{"compound": "orthorhombic HfPd5", "space_group": "#65", "system": "(131) surface plane", "method": "r²SCAN+rVV10", "work function φ [eV]": 4.80}
{"compound": "Zr4SiC2", "space_group": "P63/mmc", "system": "(10-10) surface", "method": "DFT-r2SCAN", "work function φ [eV]": 3.20}
{"compound": "Y3Cu5", "space_group": "Cmcm", "system": "(041) surface", "method": "DFT-r2SCAN", "work function φ [eV]": 3.11}
{"compound": "orthorhombic Gd2Ni2Zn", "space_group": "#71", "system": "(010) surface plane", "method": "DFT-r2SCAN", "work function φ [eV]": 3.72}